Calculated properties

PBEsol on HSE06 geometries run on sapphire (Al2O3), C_O-Ca_Al, charge 0, spin 1/2, about C1 symmetry, nucleus: O with 3 Al at 1.82 to 2.07 Å, 2.38 Å from the atom with the most spin (remark: this charge is never the stable one) finished: ¹⁷O isotropic hyperfine coupling constant = -70.9 MHz, uniaxial hyperfine constant b of the oxygen-17 nucleus (A∥ = a + 2b) = -21.0 MHz, ¹⁷O nuclear quadrupole coupling e²Qq/h = 2.30 MHz, atomic spin population (Voronoi partitioning) = 0.133 electrons
r2SCAN on HSE06 geometries run on orthorhombic HfO2 (Pca21), Mg_Hf-Ti_Hf, charge -1, spin 1/2, about C1 symmetry, nucleus: O with 2 Hf at 2.00 to 2.08 Å and 1 Mg at 2.14 Å, 2.66 Å from the atom with the most spin (remark: this charge is never the stable one; the electron may be partly the host's own; in a test radical the isotropic part was over 25% off the all-electron value) finished: ¹⁷O isotropic hyperfine coupling constant = -11.1 MHz, uniaxial hyperfine constant b of the oxygen-17 nucleus (A∥ = a + 2b) = -11.0 MHz
r2SCAN on HSE06 geometries run on monoclinic ZrO2 (P21/c), Cr on Zr's site, charge -1, spin 3/2, about C1 symmetry, nucleus: O with 1 Cr at 1.94 Å and 2 Zr at 2.05 to 2.07 Å, 1.94 Å from the atom with the most spin (remark: in a test radical the isotropic part was over 25% off the all-electron value) finished: ¹⁷O isotropic hyperfine coupling constant = 0.87 MHz, uniaxial hyperfine constant b of the oxygen-17 nucleus (A∥ = a + 2b) = 1.79 MHz